formula  symmetry  case  lab value  functional  remark  E_form [eV atom⁻¹]
TiBiO3  Pm-3m  -  -  DFT (r2SCAN)  -  -2.12
SnIn2Se4  I-4m2  -  -  DFT-PBEsol  -  -0.38
ordered In0.75Al0.25P  Pmmm  -  -  SCAN  doubtful: it includes the strain energy of another functional's geometry  0.16
Pb2TiSnO6  Amm2  -  -  LAK  doubtful: it includes the strain energy of another functional's geometry  -2.17
Ca2ZnO2Cl2  I4/mmm  -  -  DFT-PBE  -  -2.37
ordered PtSe0.5Te1.5  Pm  -  -  DFT (r2SCAN)  -  -0.43
TaTi3Si2Ge2  Pmmm  -  -  BLYP  -  -0.20
In3Ga3P4Sb2  Cm  -  -  DFT-PBEsol  -  -0.18
ZrGeSiO6  P2  -  -  DFT-PBEsol  doubtful: it includes the strain energy of another functional's geometry  -2.44
β-Y2Si2O7  -  -  -  MACE-MPA-0 (machine-learned potential)  -  -3.40
SiC  P63/mmc  -  SiC (3C, F-43m): formation enthalpy -62.7 kJ/mol, or -0.325 eV/atom (298 K)  r2SCAN+D3(BJ)  -  0.21
Cr3S4  -  isolated sheet  -  DFT (LDA)  -  -0.66
CaCu3Os4O12  Im-3  -  -  SCAN  doubtful: it includes the strain energy of another functional's geometry  -1.13
NaLiTa2O6  R3  -  -  AM05  doubtful: it includes the strain energy of another functional's geometry  -2.72
Cd2GeSiO6  R3  -  -  DFT-PBEsol  -  -1.83
HgFe2S4  Fd-3m  -  -  DFT (LDA)  doubtful: it includes the strain energy of another functional's geometry  -0.51
RuNi3Si8  P4/mmm  -  -  DFT (LDA)  -  -0.45
In2TeSe  P3m1  -  -  DFT (r2SCAN)  doubtful: it includes the strain energy of another functional's geometry  -0.56
CsTaTe3  P63/mmc  -  -  DFT-PBEsol  -  -0.58
TaWO4  Cmmm  -  -  DFT-PBE  -  -2.19
MgPbAs2  P3m1  -  -  SCAN  -  -0.20
Mg3BiPAs2  P-6m2  -  -  MACE-MPA-0 (machine-learned potential)  -  -0.20
NbWS2Se2  P3m1  -  -  rev-vdW-DF2  -  -0.89
Cs2In2Br3Cl3  Fmm2  -  -  DFT (LDA)  -  -1.62
SnHfGe2  R3m  -  -  vdW-DF2  -  0.14
zinc blende ZnS  -  -  formation enthalpy -49.2 kcal/mol (zinc blende, 298 K)  DFT (r2SCAN)  -  -0.98
NaLaW2O8  I-4  -  -  DFT (r2SCAN)  -  -2.76
PtMoS2Te2  P3m1  -  -  PBE+D3(BJ)  -  -0.26
Au4SrP2  R-3m  -  -  DFT-PBE  -  -0.28
RuCoSi4  R-3m  -  -  DFT (LDA)  doubtful: it includes the strain energy of another functional's geometry  -0.45
PtNiGe2  P21/m  -  -  DFT-PBEsol  -  -0.45
TiGe3O8  C2/m  -  -  DFT-PBE  -  -1.95